{"formula": "Ta2AlO6 (0 0 1) surface", "sg": "P42/mnm", "case": "8.9 Å film", "xc": "HSE", "remark": "doubtful: a missing or small moment may come from starting with too little spin, or none", "workfunction [eV]": 4.26}
{"formula": "Hf8Co4CuRh3", "sg": "I4/mmm", "xc": "GGA-PBEsol", "spin polarization near the Fermi level [%]": -2.48, "largest local magnetic moment (spin contribution) [μB]": 0.498, "Hf2CoRh–Hf2CoCu mixing energy (P4/mmm endmembers as reference) [meV atom⁻¹]": 0.746}
{"formula": "Ga2GeTe", "sg": "I-42d", "xc": "GGA-PBEsol", "cell volume per atom [A^3/atom]": 26.5}
{"formula": "CsNa2H2F", "sg": "Immm", "xc": "MS1", "calculated energy band gap [eV]": 3.55}